Simulation summary

When Ag₅Sn in C2, no. 5 is calculated with r²SCAN, the volume is 18.2 Å³/atom.

We ran r²SCAN on MoP in P-6m2 (-3% biaxial strain in the (11-20) plane) and found that its density of states within about 0.2 eV of the Fermi level is 0.399 states/eV per atom, its mean Fermi velocity is 6.081 10⁵ m/s, its energy relative to the unstrained cell is 40.19 meV/atom and its mean in-plane stress, positive in tension is -15.10 GPa.